First-principles data

Calculations on a Si atom (bonded to 2 N at 1.79 to 1.82 Å, 1 Si at 2.33 Å and 1 Ga at 2.40 Å; 1.1 Å from the defect's centre; 1.6 Å into the amorphous Si3N4 from the interface at the metal face (0001) of Al0.25Ga0.75N) at an N vacancy (charge -1; 1.2 Å into the amorphous Si3N4 from the interface at the metal face (0001) of Al0.25Ga0.75N) in a stack of Si3N4 on the polar faces of Al0.25Ga0.75N with PBEsol ΔSCF on HSE06 geometries (remark: atoms' shifts narrowly missed their lab check; one small model of the interface; the frozen core made Si's shifts 12% too large in test molecules) yield a Si 2p CLS vs. the same atom with the defect absent of -1.44 eV, a ΔEB^initial(Si 2p) vs. the same atom without the defect of -0.78 eV and a final-state contribution to the Si 2p core-level shift relative to the same atom without the defect of -0.66 eV.
With PBEsol ΔSCF on r2SCAN+rVV10 geometries, we obtain for a surface Mg atom (bonded to 5 O; 2.2 Å below the adsorbate-free surface's top heavy atom) beside intact adsorbed TaCl5 on bare MgO(100) (coverage 0.71 per nm²) (remark: its lab check passed, but had no case like this; a bond of the surface opens) an EB(Mg 2p3/2) − EB(substrate Mg 2p3/2) of 0.40 eV.
Calculations on the aqueous reaction HF + Al(OH)2(PH2)(H2O) → PH3 + AlF(OH)2(H2O) (undissociated molecules at 1 mol/L in pure water, no explicit solvent) with r2SCAN-D4/SMD//B3LYP-D4 (remark: checked against only a few measurements; the continuum hydrates HF too weakly) yield a ΔG of reaction (25 °C) of -150.3 kJ/mol.
With r2SCAN-D4//ωB97X-D3(BJ), we obtain for the gas-phase dissociation Nb(O)HEt2 → NbHEt2 + O (remark: not checked against measurements) an energy required to break the bond at T = 0 K of 7.80 eV.
With r²SCAN, we obtain for Mg_{Ta} in Ta2C (tantalum carbide) (space group P-3m1) (chemical-potential range limited by precipitation of the pure elements or by vacancies forming spontaneously, without other compounds as competing phases) (remark: not checked against measurements) a solution energy of Mg under Ta-rich conditions, relative to bulk Mg of 2.27 eV and a solution energy of Mg under C-rich conditions, relative to bulk Mg of 1.17 eV.
With HSE06 on r2SCAN+rVV10 geometries, we obtain for HfO2 (polar orthorhombic Pca2₁) doped with Sc on 12.5% of the cation sublattice and charge-balanced by vacancies on 3.12% of O sites ((001) film, -2% epitaxial strain, one Hf28Sc4O62 SQS supercell) (remark: not checked against measurements) a computed band-gap energy (counting any defect levels) of 5.40 eV.
With PBEsol ΔSCF on r2SCAN+rVV10 geometries, we obtain for an F atom (bonded to Si of the surface; F-surface Si 1.59 Å) of reacted ClF3 (split into Cl (on Si) and 3 × F (on Si)) on Si0.5Ge0.5(100), with OH on each dimer's Si and H on its Ge, on alternate sides of the row (coverage 0.82 per nm²) (remark: one random arrangement of the alloy; other products may be lower) a F 1s BE (vs. E_vac of the adsorbate-free surface, one-point calibration to experiment) of 690.77 eV.
Calculations on a Mn adatom on Mo(211) with transition-state theory on RPBE with r2SCAN+rVV10's prefactor (remark: the same calculation in r2SCAN+rVV10 missed its lab check on barriers; the prefactor is assumed, and may be tenfold off) yield an exchange rate per path with a surface atom at 25 °C of 1.1e-12 s⁻¹, an exchange rate per path with a surface atom at 100 °C of 8.7e-08 s⁻¹, an exchange rate per path with a surface atom at 250 °C of 0.034 s⁻¹ and an exchange rate per path with a surface atom at 400 °C of 43 s⁻¹.
Calculations on the band of the symmetric N-H stretch of hydrogen-bonded NH2 bonded to Ru and Si (one mode per cell) at the reacting site after the step Ru(dmbd)(CO)3 → Ru(dmbd)(CO)2* + CO (dmbd = 2,3-dimethylbutadiene) on (0001) surface of β-Si3N4 bearing 6.0 NH2 and 6.0 NH per square nanometer (1.5 nm² per periodic cell) with r2SCAN+rVV10 (remark: such values missed their lab check in r2SCAN+rVV10; the product may have lower forms) yield a harmonic vibrational frequency of 3375 cm-1 and a harmonic frequency with H replaced by D of 2447 cm-1.
Calculations on a nearest-neighbor N_{As}–Sn_{Ga} pair in zinc blende GaAs (space group F-43m) (q = 0, C3v) with RPBE at r2SCAN's lattice yield an average distance between the defect N and its 3 neighbouring Ga atoms in a supercell of 64 lattice sites sampled at a single k-point of 2.053 angstrom.
Calculations on the reaction Ru(dmpd)2* → Ru(dmpd)* + dmpd* on Ru(0001) precovered with 5.0 H per nm² (1.59 nm² cell, dmpd: 2,4-dimethylpentadienyl) with rev-vdW-DF2 (remark: the barrier may be far too high, as the path may not begin at the reactant's lowest pose; the search may have missed a lower arrangement of the layer; DFT didn't follow the whole path; the saddle is mainly another motion than the bond's breaking) yield a length of the breaking Ru-C bond in the transition state of 2.33 angstrom, an imaginary frequency of the transition state (magnitude, rigid slab) of 68 cm-1, a net Bader charge of the adsorbate at the transition state of -0.04 e and a ZPVE correction to the forward barrier height of -0.05 eV.
Calculations on an O atom (bonded to 1 Ga and 2 Zn; 3.52 Å from the defect) at an O vacancy with one H 3.0 Å away (charge -1; as H on metal; the missing O was bonded to 2 Ga and 2 Zn; the metals nearest to the vacant site are Ga at 1.1 Å, Ga at 1.7 Å, Zn at 2.5 Å, Ga at 3.2 Å and Zn at 3.4 Å) in gallium zinc oxide (amorphous, 2 Ga per 1 Zn) with HSE06 on r2SCAN geometries (remark: such values missed their lab check; a learned potential made the glass; metals trap two of the electrons; includes a lasting rearrangement of the glass; the sign means little, as η is near 1) yield a ¹⁷O quadrupolar coupling constant C_Q of -3.11 MHz.
With transition-state theory on r2SCAN+rVV10 with PBEsol's prefactor, we obtain for a Ni adatom on Rh(110) (remark: this method missed its lab check on barriers; the slab's magnetism may be an artefact; the prefactor is assumed, and may be tenfold off) an exchange rate per path with a surface atom at 25 °C of 4.1 s⁻¹, an exchange rate per path with a surface atom at 100 °C of 910 s⁻¹, an exchange rate per path with a surface atom at 250 °C of 440000 s⁻¹ and an exchange rate per path with a surface atom at 400 °C of 1.3e+07 s⁻¹.
With TASK on r2SCAN geometries, we obtain for SnO2:I (P42/mnm, 1.04% of O sites, [I] = 5.7×10²⁰ cm⁻³) (neutral dopants repeated periodically, r2SCAN lattice constants of the undoped host, site symmetry m (Cs), SOC neglected) (remark: not checked against measurements; another form is close in energy, and other methods may prefer it) an electron–dopant coupling strength (RMS matrix element × cell volume, Δk = 0.57 Å⁻¹, 1.07 eV from the CB edge) of 100 eV Å³.
With PBEsol on HSE06+D3(BJ) geometries, we obtain for an O vacancy (charge +2; 1.8 Å into the amorphous SiO2 from the interface; nearest its centre are O at 1.9 Å, O at 2.4 Å and Si at 2.6 Å) in a stack of 1L MoS2 covered by amorphous SiO2 (remark: atoms' shifts narrowly missed their lab check; one small model of the interface; includes a wider rearrangement of the stack) a defect-induced initial-state O 1s CLS of a single atom at 1.9 Å from the centre of the defect of 1.84 eV, a defect-induced initial-state O 1s CLS of a single atom at 2.4 Å from the centre of the defect of 1.74 eV, a defect-induced initial-state Si 2p CLS of a single atom at 2.6 Å from the centre of the defect of 1.85 eV, a defect-induced initial-state Si 2p CLS of a single atom at 2.7 Å from the centre of the defect of 2.19 eV, a defect-induced initial-state O 1s CLS of a single atom at 2.7 Å from the centre of the defect of 1.30 eV and a defect-induced initial-state Si 2p CLS of a single atom at 2.8 Å from the centre of the defect of 2.00 eV.
Calculations on the second intermediate in the aqueous cleavage of the Sc-O bond of ScF2(H2O)-OSc(OH)2(H2O) (a cluster model of Sc2O3) by HF2⁻ (3 further explicit waters, etchant at 1 mol/L, a path on which the metal first binds the new group; at this point: with the bond whole and a new group other than water on the metal) with B3LYP-D4/C-PCM yield a scandium–oxygen separation along the bond to the leaving group of 2.162 angstrom.
With HSE06 ΔSCF on r2SCAN geometries, we obtain for a Zn atom (neighbours O at 1.85, 1.90 and 1.94 Å; nearest metal Ga at 2.98 Å; 2.41 Å from the defect) at an O vacancy (charge +2; the missing O was bonded to 2 Ga and 1 Zn; nearest metals Ga at 1.6 Å, Ga at 2.0 Å, Zn at 2.4 Å, Ga at 3.3 Å and Zn at 3.3 Å) in amorphous In-Ga-Zn oxide (In:Ga:Zn = 1:3:6) (remark: not checked against measurements; a learned potential made the glass; includes a lasting rearrangement of the glass; without the cell's charged background, about 0.2 eV higher per unit of positive charge) a Zn 2p XPS binding energy shift vs. the mean over Zn atoms in the defect-free film of 1.19 eV.
With LDA, we obtain for a bilayer of GaSe-type GaInS2 (S-In-Ga-S from the bottom) on ZrS2 sliding from AbC AccA to AbC BaaB stacking (stacking written from the bottom layer up, anion sites capitalized, lattice mismatch fully accommodated by strain) (remark: not checked against measurements) a τ_max out of AbC AccA stacking of 403 MPa.
With PBEsol ΔSCF on r2SCAN geometries, we obtain for a nearest-neighbor Al_{Si}–C_{i} pair in 4H-SiC (4H polytype, charge +1, on the Si site with 4 C at 1.89 to 1.90 Å and the C site with 4 Si at 1.89 Å, atom: C with 1 C at 1.25 Å, 1 Si at 1.81 Å and 1 Al at 2.04 Å, part of the defect) (remark: such values missed their lab check; less sure, as charge may have moved towards the hole) a C 1s core-level shift with respect to the site-averaged pristine bulk value of 1.64 eV.
With HSE06 ΔSCF on r2SCAN+rVV10 geometries, we obtain for a C atom (in C5H9O2; bonded to 3 H and C; one of 3 alike) of reacted tBuCOOH (split into C5H9O2 (on Zr) and H (on O)) on hydroxylated monoclinic ZrO2(-111), with 4.5 bridging OH per nm² (coverage 0.75 per nm²) (remark: not checked against measurements; other products may be lower) a core-level C 1s binding-energy shift (relative to C bonded to 3 H and C in gaseous tBuCOOH, a mean over 3 such atoms) of -0.81 eV.
Calculations on a Cl atom (in Cl5Ta; bonded to Ta; Cl-Ta 2.26 Å) of reacted TaCl5 (inserted into a surface Si-O bond) on dried a-SiO2 slab with a free OH coverage of 1.4 nm⁻² and strained Si exposed at the surface (surface coverage 0.69 nm⁻²) with PBEsol ΔSCF on r2SCAN+rVV10 geometries (remark: not checked against measurements; one small patch, and a learned potential made the glass; the surface is metastable, as it has a lower form; other products may be lower) yield a Cl 2p3/2 binding energy shift with respect to the mean Cl bonded to Ta in the free TaCl5 molecule (5 atoms) of -0.73 eV.
Calculations on an O atom (bonded to 3 Ga at 1.85 to 1.95 Å) (the highest in coupling of 3 such) in amorphous Ga2O3 (quenched sample no. 6, free of defects) with HSE06 on r2SCAN geometries (remark: such values missed their lab check; a learned potential made the glass) yield a ¹⁷O quadrupolar coupling constant C_Q of 6.59 MHz.
With harmonic transition-state theory on rev-vdW-DF2, we obtain for the reaction Ru(chd)(CO)3* → Ru(chd)(CO)2* + CO* on Al-terminated RuAl(100) precovered with 22.3 Ru per nm² (1.61 nm² cell, chd: 1,3-cyclohexadiene) (remark: this method missed its lab check on clean surfaces' barriers; the barrier may be too high, as the path starts above the reactants' lowest state; the search may have missed a lower arrangement of the layer; may be too fast, as any rise to the separated fragments isn't counted) a log₁₀ of the surface reaction probability per collision from the gas phase at 300 °C of 0.0.
With harmonic transition-state theory on r2SCAN+rVV10//rev-vdW-DF2, we obtain for the reaction HfH(NH)* → HfH* + NH* on Hf/N-terminated HfN(100) (remark: the same calculation in rev-vdW-DF2 missed its lab check on barriers) a log₁₀ of the forward rate constant kf (s⁻¹) at 200 °C of -13.5, a log₁₀ of the forward rate constant kf (s⁻¹) at 300 °C of -9.0, a log₁₀ of the forward rate constant kf (s⁻¹) at 400 °C of -5.7 and a log10 of the reverse rate coefficient in s⁻¹ per surface site at 300 °C, for unit coverages of the reacting species of 9.8.